Calculated properties

Within r2SCAN+SOC, InAl$_{3}$As$_{2}$Sb$_{2}$ [R3m] ((0001)-plane biaxial strain: +3%) is found to have a mean atomic volume of 28.7 Å³ per atom.
YLuV$_{2}$Se$_{8}$ [I$\bar{4}$] was studied in PBEsol, where its mean atomic volume equals 23.8 Å³ per atom.
Within HSE06, Pd2PtSn [P4/mmm] (-1.5% biaxial strain in the (001) plane) is found to have a mean atomic volume of 15.8 Å³ per atom.
Within r²SCAN, Ti2NbCu [Fm-3m] is found to have a mean atomic volume of 15.5 Å³ per atom.